DFT results

amorphous InGaZnO4 (a-InGaZnO4), O atom (bonded to 2 In, 1 Ga and 1 Zn; 2.03 Å from the defect) at an O vacancy holding two H (charge +2; as one H on metal and a hydroxyl; the missing O was bonded to 2 Ga and 1 Zn; nearest metals Ga at 2.0 Å, Zn at 2.1 Å, Ga at 2.5 Å, Ga at 3.1 Å and In at 3.4 Å); r²SCAN (remark: not checked against measurements; a learned potential made the glass; without the cell's charged background, about 0.2 eV higher per unit of positive charge; with the core hole its sign may differ); initial-state O 1s binding energy relative to the average for oxygen in the defect-free film: 0.32 eV; ΔE_B(O 1s, initial state) with respect to the same site in the defect-free cell: 0.30 eV